Calculated properties

- wurtzite-type AlN with scandium substituted on 16.7% of the cation sites, (0001) epitaxial film, -2% biaxial strain, alloy modeled by one Al₄₀Sc₈N₄₈ SQS: r2SCAN+rVV10 (remark: not checked against measurements) static permittivity perpendicular to c (at fixed strain) 8.39, static permittivity along c (at fixed strain) 10.17
- gaseous ZrCl3(OCH2CF3), name: trichloro(2,2,2-trifluoroethoxo)zirconium: ωB97M-V//ωB97X-D3(BJ) change in the cation's energy on relaxing from the neutral's geometry (the cation is rearranged) -1.12 eV, change in the anion's energy on relaxing from the neutral's geometry -0.79 eV
- non-polar orthorhombic (Pbcn) Hf0.5Zr0.5O2 with Sc on 6.25% of the cation sites and compensating vacancies on 1.56% of the O sites, clamped to the polar phase's (001) plane at -2% biaxial strain, in its own lowest orientation, one quasi-random Hf15Zr15Sc2O63 cell: r2SCAN+rVV10 (remark: not checked against measurements) energy relative to the polar Pca21 film 72.3 meV per formula unit
- a-In-Ga-O (cation ratio In:Ga = 3:1), O atom (bonded to 2 In and 1 Ga at 1.85 to 2.18 Å), melt-quench model no. 1, without defects: r2SCAN with semicore states (remark: such values missed their lab check; a learned potential made the glass) quadrupole coupling C_Q of ¹⁷O 5.52 MHz
- fluorine interstitial defect in a-In-Zn-O, In/Zn = 1/5, q = -1, Zn–F–Zn bridging fluoride, bond lengths 1.98 and 1.98 Å: r²SCAN (remark: a learned potential made the glass) highest harmonic wavenumber of the defect's atoms, with the host held 373 cm-1, Bader charge of that F -0.80 e
- gaseous AsH2(OEt), name: ethoxyarsine: binary-encounter-Bethe (BEB) theory on Hartree-Fock orbitals with an ωB97M-V threshold (remark: not checked against measurements) total electron-impact ionization cross section at 12 eV 0.338 Å², total electron-impact ionization cross section at 15 eV 1.36 Å², total electron-impact ionization cross section at 20 eV 3.77 Å², total electron-impact ionization cross section at 30 eV 7.38 Å², total electron-impact ionization cross section at 50 eV 10.4 Å², total electron-impact ionization cross section at 70 eV 11.0 Å²
- MoSi2 in I4/mmm, free-standing 0.47 nm diameter [110] nanowire, 6 atoms per repeat, as Mo2Si4: r²SCAN share of the bulk's bonds lost in the ideal cut (bonds of up to 3.13 Å) 53 %, share of undercoordinated atoms in the ideal cut 100 %
- gas-phase reaction [Ga(vinyl)Cl2]2 → 2 Ga(vinyl)Cl2: a collision-limit estimate on r2SCAN-D4//PBE0-D3(BJ) (remark: not checked against measurements) log10 of an upper bound on the high-pressure rate constant in s⁻¹ (200 °C) 8.9, log10 of an upper bound on the high-pressure rate constant in s⁻¹ (300 °C) 10.7, log10 of an upper bound on the high-pressure rate constant in s⁻¹ (400 °C) 12.0